DFT results

## O vacancy near the interface between amorphous Al2O3 and bixbyite In2O3(001), Al2O3 on top, 0.1 Å from interface 1 in a-Al2O3, coordinated by 2 Al and 2 In
r²SCAN results
remark: one site in one model; one charge is only metastable; includes a wider rearrangement of the stack; not converged with the cell's size; the same calculation in HSE06 missed its lab check
transition level above valence band of bixbyite In2O3 (+1/0): 1.85 eV